First-principles data

PBE gives the (10-11) surface of 3R-CaSi2 (R-3m) (19.4 Å film) a density of states within about 0.2 eV of the Fermi level of 0.341 states/eV per atom.